According to hybrid DFT (HSE06), the F-N pair (F_O–N_O) in cubic indium oxide (charge +1, spin 1/2, about C1 symmetry, nucleus: N with 4 In at 2.11 to 2.54 Å, part of the defect and with the most spin) has an isotropic ¹⁴N hyperfine coupling a of 23.9 MHz, an axial ¹⁴N hyperfine coupling b (A∥ = a + 2b) of 37.2 MHz, a quadrupole coupling eQVzz/h of ¹⁴N of 5.30 MHz, a field-gradient asymmetry η of 0.15, a net spin on the atom (in its Voronoi cell) of 0.859 electrons and a net s spin on the atom (in its PAW sphere) of 0.019 electrons.